{"formula": "Al-doped tetragonal (P42/nmc) HfO2 with Al on 12.5% of cation sites and compensating vacancies on 3.12% of O sites", "case": "in-plane lattice fixed to the polar phase's (001) plane at +2% biaxial strain, most stable orientation of this phase, one Hf28Al4O62 special quasirandom structure", "xc": "DFT-LDA", "remark": "not checked against measurements; the tetragonal cell is distorted, and is tetragonal only on average", "smallest pseudocubic lattice constant [Å]": 4.921, "intermediate-length cell edge in the pseudocubic setting [Å]": 5.035, "largest pseudocubic lattice parameter [Å]": 5.286}
{"formula": "tetragonal (P42/nmc) HfO2 with Sb on 18.8% of the cation sites and compensating vacancies on 4.69% of the O sites", "case": "stress-free, one quasi-random Hf26Sb6O61 cell", "xc": "DFT (PBEsol)", "remark": "not checked against measurements; the tetragonal cell is distorted, and is tetragonal only on average", "smallest pseudocubic lattice constant [Å]": 5.111, "intermediate-length cell edge in the pseudocubic setting [Å]": 5.117, "largest pseudocubic lattice parameter [Å]": 5.201}
{"formula": "titanium-doped ZrO2, antipolar orthorhombic phase (Pbca), dopant concentration 37.5% of cation sites", "case": "stress-free, Zr20Ti12O64 SQS supercell, one configuration", "xc": "DFT-LDA", "remark": "not checked against measurements", "smallest pseudocubic lattice constant [Å]": 4.855, "intermediate-length cell edge in the pseudocubic setting [Å]": 4.924, "largest pseudocubic lattice parameter [Å]": 5.100}
{"formula": "tetragonal polymorph of HfO2 (P42/nmc) with 6.25% of its cation sites taken by Al and 6.25% by Nb", "case": "in-plane lattice fixed to the polar phase's (001) plane at 0% biaxial strain, most stable orientation of this phase, one Hf28Al2Nb2O64 special quasirandom structure", "xc": "DFT (PBEsol)", "remark": "not checked against measurements; the tetragonal cell is distorted, and is tetragonal only on average", "smallest pseudocubic lattice constant [Å]": 4.980, "intermediate-length cell edge in the pseudocubic setting [Å]": 5.085, "largest pseudocubic lattice parameter [Å]": 5.230}